Computed values

Task: estimate the HSEsol result for MgGa6Al [P4/mmm] (at 7.5 GPa).
Answer: average volume per atom 15.8 A^3/atom

Task: estimate the PBEsol result for KCuF6 [R-3].
Answer: Voigt–Reuss–Hill shear modulus 5.06 GPa, E_VRH 13.70 GPa, elastic stiffness constant C11 23.47 GPa, elastic stiffness constant C12 9.91 GPa, elastic stiffness constant C13 9.17 GPa and elastic stiffness constant C33 41.12 GPa